Calculated properties

At the HSE06 on r2SCAN geometries level, an H atom (neighbours Zn at 1.72 Å (which has 3 O), In at 1.87 Å (3 O); nearest O at 2.65 and 2.77 Å) at an O vacancy with one H 3.3 Å away (charge 0; as H on metal; the missing O was bonded to 1 In and 2 Zn; the metals nearest to the vacant site are In at 2.0 Å, In at 2.0 Å, In at 2.6 Å, In at 2.7 Å and In at 3.8 Å) in amorphous indium zinc oxide with an atomic In:Zn ratio of 2:1 (remark: a learned potential made the glass; it may ionize in a larger cell; this form is never the stable one in HSE06) shows a s contribution to the local spin moment in the PAW sphere of 0.029 electrons.